indium gallium oxide (amorphous, 1 In per 1 Ga), Ga atom (neighbours O at 1.81, 1.85 and 1.91 Å; H at 1.60 Å; nearest metal Ga at 2.89 Å; 1.6 Å from the defect) at an O vacancy holding one H (charge +1; as H on metal; the missing O was bonded to 1 In and 2 Ga; nearest metals Ga at 1.8 Å, In at 2.0 Å, Ga at 2.7 Å, Ga at 3.0 Å and In at 3.2 Å) | r2SCAN ΔSCF (remark: not checked against measurements; a learned potential made the glass; without the cell's charged background, about 0.2 eV higher per unit of positive charge) | Ga 2p chemical shift in binding energy, referenced to the average of all Ga sites in the defect-free film -0.26 eV
the gas-phase oxygen transfer Ir(C2H4)Cp + N2O → IrO(C2H4)Cp + N2 | transition-state theory with Eckart tunneling on PW6B95-D3(BJ)//ωB97X-D3(BJ) (remark: the same calculation in ωB97M-V missed its lab check on rates; spin-contaminated) | log10 rate constant (cm3 molecule-1 s-1, 100 °C, high-P limit) -18.3 | log10 rate constant (cm3 molecule-1 s-1, 200 °C, high-P limit) -17.4 | log10 rate constant (cm3 molecule-1 s-1, 300 °C, high-P limit) -16.8 | log10 rate constant (cm3 molecule-1 s-1, 400 °C, high-P limit) -16.3
gaseous Co(SiCl3)(CO)4, name: tetracarbonyl(trichlorosilyl)cobalt | binary-encounter-Bethe (BEB) theory on Hartree-Fock orbitals with an ωB97M-V threshold (remark: not checked against measurements; its ionization threshold is unsure; Hartree-Fock's electronic state may differ from DFT's) | total electron ionization cross section at 70 eV 22.4 Å² | total electron ionization cross section at 100 eV 22.8 Å² | total electron ionization cross section at 200 eV 19.4 Å² | total electron ionization cross section at 500 eV 12.1 Å² | total electron ionization cross section at 1000 eV 7.56 Å²
monoclinic (P21/c) ZrO2 with Sr on 3.12% of the cation sites and Ta on 6.25% of the cation sites, stress-free, one quasi-random Zr29Ta2SrO64 cell | DFT-HSE06 (remark: not checked against measurements) | calculated energy band gap (counting any defect levels) 5.15 eV
outward H diffusion at the Si-terminated (112) surface of tetragonal WSi2, 1.2 H atoms/nm², from its most stable site up to 2.15 Å deep to that on the surface | r2SCAN+rVV10 on rescaled rev-vdW-DF2 geometries (remark: not checked against measurements) | Ea (overall, without ZPE) 0.58 eV
gaseous Sr(OH), name: hydroxostrontium | B2GP-PLYP-D3(BJ)//ωB97X-D3(BJ) (remark: not checked against measurements) | vertical ionization energy 5.18 eV | ionization energy (adiabatic) 5.12 eV | vertical electron affinity EA_v 0.71 eV | electron affinity (adiabatic) 0.74 eV | VDE (anion) 0.76 eV
otherwise hydrogen-covered Si0.5Ge0.5(001)-(2×1) surface, reaction Si2H6(g) → SiH3* + SiH3* (dissociative adsorption) at the two atoms of one dimer (bare Si and bare Si), 2.46 nm² cell | rev-vdW-DF2//r2SCAN+rVV10 (remark: not checked against measurements; one random arrangement of the alloy) | adsorption energy before reaction (negative if bound) -0.44 eV | E_rxn (product vs. separated reactants) -2.40 eV
amorphous InGaZnO4 quenched at 3 K/ps, Zn atom (bonded to 4 O; 3.81 Å from the defect) at interstitial H (charge -1; as a hydroxyl; nearest metals Ga at 2.4 Å, Zn at 2.5 Å, Ga at 2.5 Å, Zn at 2.7 Å and Zn at 2.8 Å) | DFT-r2SCAN (remark: not checked against measurements; a learned potential made the glass; it may ionize in a larger cell; metals trap two of the electrons, and in HSE06 such forms are almost never as stable as charge +1; includes a lasting rearrangement of the glass; without the cell's charged background, about 0.2 eV higher per unit of positive charge; with the core hole its sign may differ) | Zn 1s binding energy shift in the initial-state approximation, relative to the Zn mean in the pristine film -0.10 eV | defect-induced initial-state shift in the Zn 1s binding energy of the same atom -0.07 eV
OH-terminated α-cristobalite SiO2(101), 4.9 single SiOH/nm², reaction O-Si(nPr)(OMe)2* + H2O → O-Si(OH)(OMe)2* + C3H8 (co-reactant's ligand exchange; following O-H* + Si(nPr)(OMe)3 → O-Si(nPr)(OMe)2* + MeOH; the grafted Si is bonded to one O of the surface), 1.63 nm² cell | transition-state theory on ωB97M-V//r2SCAN+rVV10 with a CCSD(T) cluster correction (remark: r2SCAN+rVV10 missed its lab check on barriers; a higher saddle may lie on the way) | common logarithm of the barrier-crossing frequency per free site, in s⁻¹, from the gas at 1 Torr and 100 °C -24.6 | common logarithm of the barrier-crossing frequency per free site, in s⁻¹, from the gas at 1 Torr and 200 °C -19.0 | common logarithm of the barrier-crossing frequency per free site, in s⁻¹, from the gas at 1 Torr and 300 °C -15.3 | common logarithm of the barrier-crossing frequency per free site, in s⁻¹, from the gas at 1 Torr and 400 °C -12.7 | base-10 logarithm of the rate constant (s⁻¹) at 100 °C, with the adsorbed state as the initial state -20.6 | base-10 logarithm of the rate constant (s⁻¹) at 200 °C, with the adsorbed state as the initial state -13.6
free pair of neutral selenium and lutetium atoms, lowest electronic state found, relative to the separate atoms | scalar-relativistic PBE0 (remark: not checked against measurements) | potential energy of interaction with the atoms 0.35 Å apart 8340.4 eV | potential energy of interaction with the atoms 0.4 Å apart 5645.7 eV | potential energy of interaction with the atoms 0.45 Å apart 3962.0 eV | potential energy of interaction with the atoms 0.5 Å apart 2851.7 eV | potential energy of interaction with the atoms 0.6 Å apart 1517.1 eV | potential energy of interaction with the atoms 0.7 Å apart 834.9 eV
a shorted capacitor of tetragonal (P4mm) BaTiO3 (001) between Cr(001) electrodes, 17 cation planes thick, ending in BaO, bcc Cr strained to fit the film, abrupt single-domain model, polarity named as it started, at the interface that the polarization points away from | r2SCAN+rVV10 (remark: not checked against measurements; the film lost most of its polarization as it relaxed) | number of contacts per unit area between film O and electrode Cr atoms 6.4 per nm² | smallest interatomic separation between film-side O and electrode-side Cr 1.76 Å | mean separation of film O and electrode Cr atoms in contact across the interface 1.76 Å | number of contacts per unit area between film Ba and electrode Cr atoms 31.8 per nm² | smallest interatomic separation between film-side Ba and electrode-side Cr 2.73 Å | mean separation of film Ba and electrode Cr atoms in contact across the interface 3.46 Å
free-standing (001) slab of nonpolar orthorhombic (Pbcn) HfO2 with 2 cation layers, indexed on a 4.9 × 5.7 × 5.2 Å cell, bare | r2SCAN+rVV10 (remark: not checked against measurements; the film left that phase as it relaxed, and what it became depends on the search) | mean bond distance from surface O to its 2 nearest-neighbor cations 2.03 Å | avg. Bader charge of surface O (CN = 2) -1.30 e | mean bond distance from surface O to its 3 nearest-neighbor cations 2.05 Å | avg. Bader charge of surface O (CN = 3) -1.29 e
reaction AlCpCl2* → AlCl2* + (Cp)* on Al/Sc-terminated Al3Sc(111) | harmonic transition-state theory on rev-vdW-DF2 (remark: this method missed its lab check on barriers; the surface itself rearranges; no saddle, as the path falls straight to the products) | 200 °C forward rate constant, log10(k/s⁻¹) 11.0 | 300 °C forward rate constant, log10(k/s⁻¹) 11.2 | 400 °C forward rate constant, log10(k/s⁻¹) 11.3 | log10(k_rev/s⁻¹) at 300 °C, per site at unit coverages 5.5 | log₁₀ of the surface reaction probability per collision from the gas phase at 300 °C 0.0
freestanding ZrO2 membrane with (111) faces and 5 cation layers, derived from the monoclinic P21/c polymorph, with 4 × (O replaced by 2 F) on each face per 49 Å² cell | r2SCAN+rVV10 (remark: the same calculation in HSE06 missed its lab check; the k-mesh can miss a band edge) | ionisation energy I from bulk Ev (mean of top and bottom faces) 9.77 eV
organosilicate glass (SiCOH) in porous form (methyl:Si = 2:3, cell formula Si27C18O45H54), reaction Si-CH3 + H2O → Si-OH + CH4 of one molecule with one Si-CH3 bond, at one 1.84 Å bond picked for a low transition state, with the attacked Si bonded to 3 O and 1 C, and the leaving C to 3 H and 1 Si at angles of 110°, 111° and 111° to the bond, before the molecule comes | r2SCAN+rVV10 (remark: the glass is a bond-switching model) | q_Bader(attacked Si) 3.16 e | atoms-in-molecules (AIM) net charge of the leaving carbon -0.72 e
Ta2O5 glass, reaction Ta-O + H2O → Ta-OH + H-O of one molecule with one Ta-O bond, at one 2.06 Å bond picked for a low transition state, with the attacked Ta bonded to 5 O, and the leaving O to 2 Ta at an angle of 139° to the bond | r2SCAN+rVV10 (remark: a learned potential made the glass; other bonds change too) | zero-point energy correction to the pre-reaction complex energy (relative to the free gas and the empty glass) 0.12 eV
transfer of one Cl atom from SiClN(C(CH3)(NCH(CH3)2))(CH(CH3)2)* to the Si-terminated NiSi2(111) surface, leaving SiN(C(CH3)(NCH(CH3)2))(CH(CH3)2)* | RPBE//rev-vdW-DF2 (remark: not checked against measurements) | reaction energy at infinite separation of the adsorbed species -0.43 eV
a free-standing (010) film of 6 cation layers cut from polar orthorhombic (Pca21) Hf0.5Zr0.5O2, polar axis c, Hf and Zr in alternate planes, with 2 NH3 taken up on each face per 27 Å² cell | r2SCAN+rVV10 (remark: not checked against measurements) | out-of-plane distance between metal-ion layers 1 and 2, numbered from each free surface and averaged over the two 2.282 Å | out-of-plane distance between metal-ion layers 2 and 3, numbered from each free surface and averaged over the two 2.700 Å | out-of-plane distance between metal-ion layers 3 and 4, numbered from each free surface and averaged over the two 2.329 Å
gallium nitride, Ru-on-Ga substitution, net spin 1 μB at charge +2 and 0 μB at charge +1 | r2SCAN + one-dimensional multiphonon theory with HSE06 coupling (remark: other routes probably dominate; such values missed their lab check badly, and real capture can be far faster) | σp(T = 300 K) for direct multiphonon capture of a hole at a defect of charge +1 2.3e-20 cm²
the reaction CH2CHCHCH* + O* → CH2CHCHC* + OH* on Ru(10-11) | r2SCAN+rVV10//rev-vdW-DF2 (remark: the same calculation in rev-vdW-DF2 missed its lab check) | barrier height from the separately adsorbed reactants 1.24 eV
the reaction Al(CH3)ClI* → Al(CH3)I* + Cl* on Al-terminated Al3Ta(110) | optB88-vdW//rev-vdW-DF2 (remark: this method puts whole depositions too far uphill) | reaction energy at infinite separation of the adsorbed species 0.45 eV
interface of SiO2 on Si0.5Ge0.5(001) (strained to match Si) with a nearby Si dangling bond whose three back bonds go to Ge, O and Si, 0.7 Å into the Si0.5Ge0.5 from interface 2, total charge 0, reaction: Si• + H2O → Si-OH + H | DFT-HSE06 (remark: one path at one site in one model; the released atom ends up bonded, not free; not checked against measurements) | formation energy of the initial state from the neutral dangling bond and gas-phase H2O 1.02 eV | apparent activation energy relative to the separated neutral dangling bond and gas-phase H2O 1.12 eV | final-state energy relative to the isolated neutral dangling bond and gas-phase H2O 0.11 eV
the gas-phase dissociative electron attachment e⁻ + InMe3(PH3) → InMe3⁻ + PH3 | ωB97M-V//ωB97X-D3(BJ) (remark: not checked against measurements) | thermochemical threshold Eth(0 K) 0.07 eV
clean (110) facet of W, reaction nPrCOOH → C4H7O2* + H* (by C-H scission; nPrCOOH = butanoic acid), 1.13 nm² cell, gas at 10 Pa | transition-state theory on r2SCAN+rVV10 (remark: this method missed its lab check on sticking probabilities; the adsorbed molecule has a nearly broken bond) | Arrhenius Ea of the reaction from the adsorbed state at 250 °C 0.47 eV | log10(A / s⁻¹) for the reaction from the adsorbed state at 250 °C 13.4 | log10 of the forward rate constant from the adsorbed state (s⁻¹) at 250 °C 8.8